| Crystal | Symmetry | Theory | Result |
|---|---|---|---|
| C2H7N | P2_1/c, monoclinic | r²SCAN+rVV10 | average QTAIM charge of C 0.17 e; average QTAIM charge of H 0.11 e; average QTAIM charge of N -1.14 e |
| Zr2Rh12P7 | P-3 | r²SCAN | average QTAIM charge of Zr 1.84 e; average QTAIM charge of Rh -0.22 e; average QTAIM charge of P -0.15 e |
| AgGaMg3 | C2/m, monoclinic | r²SCAN | average QTAIM charge of Mg 1.44 e; average QTAIM charge of Ag -2.19 e; average QTAIM charge of Ga -2.13 e |
| Sc2Hf | C2/m | r²SCAN | average QTAIM charge of Sc 0.96 e; average QTAIM charge of Hf -1.92 e |